the reaction CH3CH2I* → C2H5* + I* on Ru(0001) precovered with 2.0 CH2CHCHCH2 per nm², 1.02 nm² cell
functional: harmonic transition-state theory on r2SCAN+rVV10//rev-vdW-DF2
remark: the same calculation in rev-vdW-DF2 missed its lab check on clean surfaces' barriers; the barrier may be too low, as DFT didn't follow the whole path; any barrier to entering the layer is left out
log10 γ (reaction probability per gas-phase collision with the surface, no blocking by the layer, 300 °C): 0.0

loss of one I atom from adsorbed MoI4 to the Mo(110) surface, leaving MoI3* and I*, at a C2H5 precoverage of 3.6 per nm², 1.12 nm² cell
functional: harmonic transition-state theory on rev-vdW-DF2
remark: this method missed its lab check on clean surfaces' barriers; the barrier may be too high, as the path starts above the reactants' lowest state; the saddle has no imaginary mode on a rigid slab; the layer rearranges into a higher form than its reference, and a lower one may exist; may be too fast, as any rise to the separated fragments isn't counted
log10 γ (reaction probability per gas-phase collision with the surface, no blocking by the layer, 300 °C): 0.0

Rh(acac)(CO)2* = Rh(CO)2* + acac* on Rh(211) (Al precoverage 5.6 nm⁻²), 1.78 nm² cell, acac: acetylacetonate
functional: harmonic transition-state theory on RPBE//rev-vdW-DF2
remark: the barrier may be too high, as the path starts above the reactants' lowest state; may be too fast, as any rise to the separated fragments isn't counted; further bonds break past the saddle
common logarithm of the reaction probability per molecule striking the surface from the gas at 300 °C: 0.0

step CH3CH2OH* → CH2CH2OH* + H* on hfac-precovered Ir(111) (1.9 hfac/nm²), 1.61 nm² cell, hfac: hexafluoroacetylacetonate
functional: harmonic transition-state theory on r2SCAN+rVV10//rev-vdW-DF2
remark: the same calculation in rev-vdW-DF2 missed its lab check on clean surfaces' barriers; any barrier to entering the layer is left out
log10 γ (reaction probability per gas-phase collision with the surface, no blocking by the layer, 300 °C): 0.0